Q: What does optB88-vdW//rev-vdW-DF2 give for the reaction cyclo[CH2CH2CH2CHCHCH]* → chd* + H* on Si-terminated Mo3Si(110) (chd: 1,3-cyclohexadiene) (remark: not checked against measurements)?
A: The reaction energy (each species adsorbed separately) is 0.52 eV.